Computed values

* intermediate in the aqueous oxidation of the Ge-Si bond of GeH(OH)2-SiH3 (a cluster model of SiGe) by H2O2 with NH3, 3 further explicit waters, etchant at 1 mol/L, its parts already together, multistep oxidation; at this point: with the bond whole: B3LYP-D4/C-PCM internuclear distance of the scissile Ge–Si bond to the leaving group 2.416 angstrom
* α-cristobalite SiO2(101) with 4.9 single silanols per nm², band of the antisymmetric Si-C stretch of CH3 bonded to Si (mixed with the motion of the slab's own bonds; rock of CH3 bonded to Si; 2 modes per cell) at the reacting site before the step O-SiMe3* + ZrCl4 → O-ZrCl3* + SiMe3Cl (earlier: SiMe3(NMe2) binds at O-H and loses NMe2 as HNMe2), 1.6 nm² cell: r²SCAN+rVV10 (remark: less sure, as it couples to atoms that were held) proportion of the band due to the named motion 27 %
* CH<sub>3</sub>CCH<sub>2</sub> on the Al-terminated (100) surface of NiAl: rev-vdW-DF2 net atoms-in-molecules (AIM) charge of the adsorbate -2.11 e, work-function difference between the surface with and without the adsorbate, one adsorbate per 1.0 nm² -0.17 eV, highest harmonic vibrational frequency of the adsorbate 2955 cm-1
* amorphous InZnO_x (In/Zn = 1/3), O atom (bonded to 1 In and 3 Zn at 1.96 to 2.10 Å), undefected host, quenched structure no. 5: HSE06 on r²SCAN geometries (remark: such values missed their lab check; a learned potential made the glass) ¹⁷O NMR quadrupolar coupling parameter C_Q 3.29 MHz
* scission of the B–O bond in the borosilicate glass model cluster BF<sub>2</sub>-OSi(OH)<sub>3</sub> by aqueous H<sub>2</sub>PO<sub>4</sub>⁻, with 3 extra explicit water molecules and 1 M etchant, via an associative route: PBE0-D3(BJ)/SMD//B3LYP-D4 (remark: this method missed its lab check; the change with temperature is unreliable; rough, as its top isn't a saddle) log10 of the pseudo-first-order Eyring rate constant per bond in s⁻¹ at 80 °C and 1 mol/L etchant 2.2, log10 of the pseudo-first-order Eyring rate constant per bond in s⁻¹ at 160 °C and 1 mol/L etchant 4.4
* elementary step CF<sub>2</sub>C(O)CHC(CF)O* → CC(O)CHC(CF<sub>2</sub>)O* + F* on the Al/Cu-terminated η2-CuAl(001) surface, with cell axes ordered b < c < a: RPBE//rev-vdW-DF2 (remark: not checked against measurements) surface reaction energy ΔE, each adsorbate in its own cell -2.77 eV
* elementary step AlH<sub>3</sub>* + * → AlH<sub>2</sub>* + H* on Ni<sub>2</sub>Al<sub>3</sub>(10-11) with Al termination: RPBE//rev-vdW-DF2 reaction barrier measured from the adsorbed reactant 0.34 eV, E<sub>TS</sub> − E(gas-phase reactant) -1.61 eV
* third transition state of the Si-N cleavage reaction in the aqueous etching of SiCN by HF (modeled with the SiF<sub>3</sub>-NHSi(CH<sub>3</sub>)<sub>3</sub> cluster), 3 further explicit waters, etchant at 1 mol/L, associative path; at this point: Si-O forms: B3LYP-D4/C-PCM internuclear distance of the scissile Si–N bond to the leaving group 1.846 angstrom, modulus of the imaginary frequency ω<sub>i</sub> 70 cm-1, forming Si–O bond distance 3.104 angstrom, angle between the forming bond and the leaving-group bond 69 deg
* single Bi adatom at an A step (with a square microfacet) of Re(0001): r²SCAN+rVV10 minimum Re distance at the step's foot 2.90 angstrom, Bader charge at the step's foot 0.03 e, absolute Hirshfeld spin magnetic moment at the base of the step 0.00 μB
* cuprite (Cu<sub>2</sub>O), Cl<sub>O</sub> defect, spin state with total moment 0 μB for defect charge +1 and 1 μB for defect charge 0: r2SCAN meta-GGA (remark: it has rearranged away from the named sites; one charge is never the lowest (negative U); one vibration describes it poorly; one charge would lose its carrier to a band; such barriers missed their lab check, and real ones can be far lower) classical barrier to hole trapping by the defect in charge state 0, from configuration-coordinate curves 0.07 eV
* added carbon atom in amorphous Ti<sub>35</sub>Si<sub>22</sub>N<sub>43</sub>, single-cell result, rate-determining transition state of the easiest path percolating through the periodic cell, local environment Si 1.87, Ti 1.97, Ti 1.98 Å, without zero-point energy: RPBE on rescaled r²SCAN geometries (remark: not checked against measurements; a cell of the glass isn't fully settled; the settled glass's own saddles weren't calculated, which makes the barrier unsure; for H in metallic glasses such barriers are mostly above the measured ones; a learned potential made the glass) permeation activation energy per atom relative to diamond 2.14 eV
* monoclinic ZrO<sub>2</sub>, N<sub>O</sub>-N<sub>O</sub> complex, charge +1, spin 1/2, on the O site with 3 Zr at a mean 2.09 Å and the O site with 3 Zr at a mean 2.09 Å, about C1 symmetry, nucleus: Zr with 6 O at 2.06 to 2.29 Å and 1 N at 2.21 Å, 2.21 Å from the atom with the most spin: HSE06 hybrid DFT ⁹¹Zr nuclear quadrupole coupling constant (NQCC) 20.8 MHz, asymmetry parameter of the electric-field-gradient (EFG) tensor 0.87, spin density integrated over the atom's Voronoi cell 0.008 electrons, d-orbital spin population in the atom's PAW sphere 0.003 electrons